Calculations on cubic Cu3Sn2Si3P6 in I-43m with r²SCAN yield a formation enthalpy of -0.14 eV atom⁻¹.

Calculations on OsGeSi in P4mm with PBEsol yield a formation enthalpy of -0.12 eV atom⁻¹.

Calculations on tetragonal Ni4BeSi (nickel beryllium silicide) in P4mm with r²SCAN yield a formation enthalpy of -0.37 eV atom⁻¹.

Calculations on orthorhombic Ti-Au compound TiAu3 in Pmmn with PBEsol yield a formation enthalpy of -0.38 eV atom⁻¹.

Calculations on tetragonal (NH4)4NbW3O12 in I-4m2 with r²SCAN yield a formation enthalpy of -1.25 eV atom⁻¹.

With r²SCAN, we obtain for tetragonal SiO2 in P4_2/nmc a formation enthalpy of -2.89 eV atom⁻¹. Measurements on SiO2 (phase not stated) find a formation enthalpy of -910.9 kJ/mol (298 K).

With r²SCAN, we obtain for trigonal Ba3ZnSb2O9 in P-3m1 a formation enthalpy of -2.32 eV atom⁻¹.

Calculations on rhombohedral Mg2Mo3O8 (magnesium molybdenum oxide) in R3m with r²SCAN yield a formation enthalpy of -2.34 eV atom⁻¹.

With r²SCAN+rVV10, we obtain for K3LiCuSiAs3 in P21/m a formation enthalpy of -0.53 eV atom⁻¹.

Calculations on tetragonal HgZnBe2Te4 (mercury zinc beryllium telluride) in P-4m2 with r²SCAN+rVV10 yield a formation enthalpy of -0.37 eV atom⁻¹.

Calculations on monoclinic Ti3TeO8 in P2/c with HSE06 yield a formation enthalpy of -2.57 eV atom⁻¹.

With r²SCAN, we obtain for monoclinic Cs2Bi2V2MoO12 in Cc a formation enthalpy of -2.16 eV atom⁻¹.

Calculations on hexagonal W3Re2C2N in P-6m2 with PBEsol yield a formation enthalpy of -0.22 eV atom⁻¹.

Calculations on CaDyTiNbO4N2 in P21 with r²SCAN yield a formation enthalpy of -2.79 eV atom⁻¹.

With LDA, we obtain for orthorhombic Hf-Rh-Ir compound Hf2RhIr in Cmcm a formation enthalpy of -0.93 eV atom⁻¹.

With r²SCAN+rVV10, we obtain for CdI2-type SnSe2 a formation enthalpy of -0.44 eV atom⁻¹. As measured, it has a formation enthalpy of -0.432 eV/atom (298 K).